Crystal, Symmetry, Theory, Reflectance at a wavelength of 450 nm [%], Reflectance at a wavelength of 550 nm [%], Reflectance at a wavelength of 633 nm [%], Reflectance at a wavelength of 650 nm [%]
YMg2Zn, F-43m, r2SCAN, 57, 52, 54, 54
La2Mg4IrPt, Amm2, r2SCAN, 52, 54, 54, 54